Crystal & System & Functional & Remark & E_f + Em (lowest formation energy, long-range migration barrier), q = +1 [eV] \\
\hline
amorphous indium titanium oxide (In:Ti = 5:1 in atomic ratio) with interstitial hydrogen & realization no. 5 of the 155-atom cell, electron chemical potential at the CBM, atomic reference ½H₂ & DD-PBE0 & a learned potential made the glass; the activation energy is too high, to judge by measurements on In-Ga-Zn oxides & 0.55 \\
H_i defect in amorphous In-Ga-Zn oxide, cation ratio In:Ga:Zn = 5:1:6 & realization no. 1 of the 162-atom cell, electron chemical potential at the CBM, atomic reference ½H₂ & r²SCAN & a learned potential made the glass; the activation energy is too high, to judge by measurements & -0.30 \\